Simulation summary

formula	symmetry	system	method	remark	result
Pd6TaCa	P4/mmm, #123	point defect In(Pd) (next to 4 Ca and 8 Pd), 1 in every 24 substituted	OFR2	doubtful: it includes the strain energy of another functional's geometry	substitution energy -0.08 eV
CsRbPdS2	Imm2	neutral Li interstitial, 35-atom cell, from the pure elements	SevenNet-0 (machine-learned potential)	-	formation energy -0.18 eV
Nb2Ta2Hf	R-3m, #166	(10-11)-oriented surface, 11.7 Å thick layer	r2SCAN+SOC	-	work function 3.68 eV
AgIn5Sb	I4mm	-	DFT-HSE06	-	calculated band gap 0.00 eV
SnCdGeO5	C2/c, #15	point defect Vac(Sn)^0, cell size N_atoms = 32	r2SCAN+rVV10	-	net spin moment of the cell 4 μB; largest spin moment on one atom 0.909 μB
MoVSi	-	(10-10) surface slab, ca. 12 Å thick, in the ordered crystal's own setting	DFT-r2SCAN	-	density of states within about 0.2 eV of the Fermi level 0.685 states/eV per atom
SnTiSSe3	Cm, #8	two-dimensional (2D) nanosheet, 1-layer slab	r2SCAN+D3(BJ)	doubtful	work function 5.99 eV
Ti3Sb	Pm-3m, #221	(111)-oriented surface, 4.7 Å thick layer	rMS-RPBEl	-	work function 3.97 eV
SnNb	Cmcm, #63	(001)-oriented surface, 17.7 Å thick layer	r2SCAN+D3(BJ)	-	surface energy 2.24 J/m²
ScHf3Ir12	P4/mmm	-	v2-sregTM	-	density of states within about 0.4 eV of the Fermi level 0.819 states/eV per atom
Nb6CN5	P-6m2	Sn substituting for Nb (site 1 of 3), 1 in 24	r2SCAN+SOC	-	substitution energy 5.35 eV
Sc4As3Te	P63/mmc	Ni substituting for As (site 1 of 2), 1 in 18	r2SCAN+rVV10	-	substitution energy 4.17 eV
ordered Mg0.625Zn0.375	P6_3/mcm, #193	point defect H(i)^0, cell size N_atoms = 32	DFT-r2SCAN	-	largest shift of a host atom 0.065 Å
Ta2Nb3Ni	R-3m	-	DFT-PBEsol	-	volume 16.8 Å³ per atom
Pd3V2	I4/mmm, #139	point defect Pt(Pd) (next to 4 Pd and 8 V), 1 in every 15 substituted	AM05	-	density of states within about 0.4 eV of the Fermi level 0.989 states/eV per atom
PdTi	-	(100) surface slab, roughly 11 Å in thickness, outermost Pd sites occupied by Pt	DFT (LDA)	-	density of states within about 0.2 eV of the Fermi level 1.200 states/eV per atom
HgLiCsSe2	C2/m, #12	-	DFT-r2SCAN	-	lattice constant a 6.401 Å; lattice constant b 14.95 Å; lattice constant c 6.440 Å
TaHf2S4Se2	P-3m1, #164	point defect Cl(S) (site 2 of 2), 1 in every 16 substituted	r2SCAN+D3(BJ)	-	lattice constant a 3.573 Å; lattice constant c 18.08 Å; mean distance from the doped site to its 3 nearest neighbours 2.641 Å; change in volume per atom -0.097 %
Zn2CaRb2S4	C2/m, #12	-	DFT-HSE06	-	calculated widest gap near the Fermi level 3.487 eV; calculated gap between filled and empty levels 3.487 eV
VZrCN	R-3m	-	MACE-MPA-0 (machine-learned potential)	-	bulk modulus 249 GPa
ZrLa7	Fm-3m, #225	point defect Ca(La) (next to 12 La), 1 in every 28 substituted	DFT-PBEsol	-	density of states within about 0.4 eV of the Fermi level 1.493 states/eV per atom
half-Heusler BiNiSc	-	(110)-oriented surface, 8.7 Å thick layer	DFT-PBEsol	-	electron affinity 3.76 eV
ordered AlTa0.5Nb0.5O4	Cm, #8	-	TM	-	calculated widest gap near the Fermi level 3.885 eV; calculated gap between filled and empty levels 3.885 eV
Ga2CuAuLa	P4/nmm, #129	(110)-oriented surface, 8.7 Å thick layer	r2SCAN+rVV10	doubtful	density of states within about 0.2 eV of the Fermi level 0.458 states/eV per atom